Crystal & Space group & Method & Result \\
\hline
KNi$_{5}$Ge$_{3}$ & Cmcm & r2SCAN meta-GGA & calculated density 6.74 g cm⁻³; E$_{hull}$ (compound itself excluded from the hull) 43 meV atom⁻¹; cohesive energy E$_{c}$ 4.19 eV per atom; D(E$_{F}$) 0.44 per eV per atom \\
YMn₂PdO₆ & Immm, no. 71 & r2SCAN meta-GGA & E$_{f}$ -2.22 eV per atom \\
MgNi2P & Pnma & PBEsol+DMFT at 600 K with a fixed double counting, paramagnetic & DMFT gap in the paramagnetic phase 0.0 eV; correlation-induced mass enhancement calculated with DMFT 1.2; Sommerfeld parameter γ per f.u. in dynamical mean-field theory (DMFT) 4.4 mJ/(mol K²); largest DMFT instantaneous on-site magnetic moment (z component) 0.93 μB; largest long-time local moment (z component, paramagnetic DMFT) 0.0 μB \\
Li$_{5}$GeAs$_{3}$ & Imm2 & r2SCAN meta-GGA & magnetic moment per atom 0.00 μB/atom \\